Simulation summary

r2SCAN meta-GGA run on orthorhombic CuHo2KSe4 in Cmcm, #63 finished: volumetric mass density = 6.15 g/cm3, decomposition energy (negative if stable) = -12 meV per atom